First-principles data

r²SCAN gives InPdSr (C2/m, no. 12) a N(EF) of 0.47 per eV per atom.

r²SCAN gives AlAg (P2₁/m, no. 11) a N(EF) of 0.22 per eV per atom.

r²SCAN gives Ga₄AuPt₂ (C2/m, no. 12) a N(EF) of 0.34 per eV per atom.

r²SCAN predicts that NiPr (Cmcm, no. 63) has a N(EF) of 0.77 per eV per atom.

r²SCAN predicts that RhFeTa₄ (P4/mcc, no. 124) has a N(EF) of 0.67 per eV per atom.

r²SCAN gives Ba5SrCa2 (Pmc21) a N(EF) of 0.44 per eV per atom.

r²SCAN gives CaCu2 (C2/m) a N(EF) of 0.45 per eV per atom.

r²SCAN predicts that W₂V₁₁ (R3̄m, no. 166) has a N(EF) of 0.59 per eV per atom.

r²SCAN predicts that MgCu5Zn4 (P4/mmm) has a N(EF) of 0.24 per eV per atom.

r2SCAN+rVV10 gives Ba2BiCuS5 (Cmc21) a N(EF) of 0.40 per eV per atom.

r²SCAN gives Rh₂CeP₂ (P4/nmm, no. 129) a N(EF) of 0.59 per eV per atom.

r²SCAN predicts that Ti5Ta2Al2 (C2/m) has a N(EF) of 0.75 per eV per atom.